Computed values

formula  case  theory  remark  activation barrier from the adsorbed reactant [eV]
Al(N(CH3)2)(Me-amd)* → Al(Me-amd)* + N(CH3)2* on the Al/Sc-terminated Al3Sc(111) surface  Me-amd: N,N'-dimethylacetamidinate  r²SCAN+rVV10//rev-vdW-DF2  the same calculation in rev-vdW-DF2 missed its lab check  1.20